Simulation summary

Task: estimate the r2SCAN ΔSCF result for an Y–N defect pair (Y_Al–Nᵢ) in wurtzite aluminum nitride (charge +3, atom: Al with 6 N at 1.82 to 2.33 Å and 1 Al at 2.63 Å, 2.3 Å from the defect) (remark: such values missed their lab check, which had only other elements).
Answer: final-state contribution to the Al 2p core-level shift relative to the perfect crystal -0.08 eV